First-principles data

formula  space group  case  functional  conduction band minimum below the vacuum level [eV]
GeHfO4  Cmmm  (100) surface, 6.6 Å film  GGA-PBE  6.3